- Fe$_{3}$Se$_{4}$ (C2/m, No. 12): DFT (r2SCAN) shear modulus μ 15 GPa, Young's modulus E 39 GPa
- Rb$_{2}$SrBeH$_{6}$ (Cmc2$_{1}$, No. 36): DFT (r2SCAN) formation energy from the elements -0.36 eV per atom
- CaLa$_{2}$ZrSe$_{6}$ (Pnnm, No. 58): r²SCAN+rVV10 computed energy band gap 0.28 eV
- Hg$_{3}$BeS$_{4}$ (P4$_{2}$/mcm, No. 132): r²SCAN+rVV10 mean atomic volume 27.3 A^3/atom
- ReFe6B3 (P63mc): DFT (r2SCAN) maximum on-site magnetic moment 2.48 μB, net magnetization 1.66 T, abs(P(E$_{F}$)) 32 %, FM stabilisation energy against the most favourable competing order 88.1 meV per magnetic atom
- MgScTi3V3N8 (Cm), double counting: fixed, bands: r2scan, kelvin: 600: r²SCAN+DMFT at 600 K with a fixed double counting magnetic-ion contribution to the states at the poorer edge of the DMFT gap (0 if there is no gap or a wide band sets it) 0.00 %
- P2O5 (Fdd2): r²SCAN+rVV10 shear modulus μ 28 GPa, Young's modulus E 70 GPa [measured: P2O5 (amorphous): shear modulus 12.1 GPa, Young's modulus 31.3 GPa (293 K)]
- La4O5 (P-3m1): DFT (r2SCAN) maximum on-site magnetic moment 0.29 μB, net magnetization 0.02 T, abs(P(E$_{F}$)) 0.00 %
- Th2AsON (I-4m2): r²SCAN+rVV10 formation energy from the elements -2.56 eV per atom
- MgNi$_{4}$S$_{5}$ (Amm2, No. 38), non-spin-polarized: r²SCAN+rVV10 theoretical density 4.73 g/cc, cohesive energy 4.33 eV per atom, density of states at the Fermi level 0.516 per eV per atom
- Zn$_{3}$Fe$_{14}$O$_{24}$ (Imm2, No. 44): r²SCAN+U theoretical density 5.02 g/cc, E$_{hull}$ (compound itself excluded from the hull) 53 meV per atom
- Y$_{2}$Zn$_{2}$TaN$_{5}$ (Cmc2$_{1}$, No. 36): DFT (r2SCAN) formation energy from the elements -1.01 eV per atom
- Ti$_{2}$FeAl (Fm$\bar{3}$m, No. 225): DFT (PBEsol) mean atomic volume 14.2 A^3/atom
- Pt2Se (Cmcm): r²SCAN+rVV10 formation energy from the elements -0.09 eV per atom
- InRhVO$_{6}$ (P$\bar{1}$, No. 2): DFT (r2SCAN) formation energy from the elements -1.79 eV per atom
- CaMo4Au2 (Pmma): DFT (r2SCAN) magnetic moment 0.00 μ_B/atom
- U$_{2}$Co$_{2}$Al (P4/mbm, No. 127): DFT (r2SCAN) formation energy from the elements -0.15 eV per atom
- ThCN (C2/m, No. 12): DFT (r2SCAN) B$_{0}$ 106 GPa
- Co2HfO6 (P-31m): DFT (r2SCAN) B$_{0}$ 245 GPa
- Mg$_{6}$Sn$_{5}$P$_{12}$ (I$\bar{4}$3m, No. 217): DFT (r2SCAN) magnetic moment 0.00 μ_B/atom
- Mg2ScTi3S8 (R-3m): DFT (r2SCAN) mean atomic volume 20.3 A^3/atom
- Pt$_{2}$CoAl (P4/mmm, No. 123): DFT (r2SCAN) magnetic moment 0.00 μ_B/atom
- LuGa3O6 (C2/c): r²SCAN+rVV10 theoretical density 7.06 g/cc, E$_{hull}$ (compound itself excluded from the hull) 37 meV per atom, cohesive energy 5.66 eV per atom
- Co$_{3}$Ni$_{3}$C (P$\bar{3}$m1, No. 164): DFT (r2SCAN) theoretical density 8.09 g/cc, E$_{hull}$ (compound itself excluded from the hull) 116 meV per atom, cohesive energy 5.01 eV per atom, density of states at the Fermi level 0.75 per eV per atom
- SrCa$_{2}$Cr$_{2}$O$_{7}$ (Cmcm, No. 63): r²SCAN+U formation energy from the elements -2.75 eV per atom
- Ta$_{2}$Mn$_{3}$Fe (Amm2, No. 38): DFT (r2SCAN) shear modulus μ 116 GPa, Young's modulus E 282 GPa
- PdS2O7 (P63/m): vdW-DF-cx theoretical density 2.30 g/cc, E$_{hull}$ (compound itself excluded from the hull) 30 meV per atom
- NiCrVO5 (C2/c): DFT (r2SCAN) stabilization energy of the best altermagnetic state over the best non-altermagnetic state -2.6 meV per magnetic atom
- Mo3N20 (I41/amd), (101) surface: DFT (r2SCAN) surface energy γ 0.17 J/m2
- ReMnGe$_{2}$ (P2$_{1}$, No. 4): DFT (r2SCAN) formation energy from the elements -0.03 eV per atom
- MnNbN (P4/nmm): DFT (r2SCAN) shear modulus μ 122 GPa, Young's modulus E 305 GPa
- Sr$_{2}$Ta$_{4}$H$_{11}$ (Cm, No. 8): a learned potential, on a structure that the potential relaxed and DFT didn't volume of the MLFF-optimized structure without DFT optimization 10.31 A^3/atom, formation energy from a machine-learning potential on its own relaxed structure without DFT relaxation -0.288 eV per atom, MLP-predicted formation energy with respect to competing phases for a structure relaxed by the MLP only, without DFT 64 meV per atom